Computed values

N interstitial at the Σ5 (310)[001] symmetric tilt grain boundary in CsCl-type IrAl, one solute atom per 0.85 nm² by RPBE (remark: not checked against measurements) → E$_{seg}$,min (bulk interstitial reference in IrAl, negative = bound) -2.30 eV